DFT results

When a t-HfO2(100)/cubic ZnS(100) heterostructure is calculated with r2SCAN+rVV10 with HSE06 band edges, the Ev(HfO2) - Ev(ZnS) is -2.04 eV and the Ec(HfO2) - Ec(ZnS) is 0.86 eV.
When amorphous Dy0.6Ga0.4O1.5 on Si is calculated with dielectric-dependent PBE0 (remark: a learned potential made the glass; this method failed its lab check; 4f levels left out), the calculated insulator band gap is 5.335 eV.